Calculations on P$_4$ScY$_3$ (#65) with r²SCAN yield a heat of formation of -1.80 eV/atom. Calculations on B$_3$HfNi (#63) with r²SCAN yield a Ni-projected spin moment magnitude from a calculation with spin-orbit coupling of 0.29 μ_B. Calculations on BaH$_6$Ni (#166) with r²SCAN yield a ΔE$_{hull}$ of 0.0 meV per atom, an atomization energy per atom of 2.93 eV/atom and a mass density of 3.84 g cm⁻³. With r2SCAN+rVV10, we obtain for C$_7$H$_8$O$_4$ (#14) a hole eff. mass (b direction) of 2.5 m₀ and a m$_h$* (4° from a) of 46 m₀.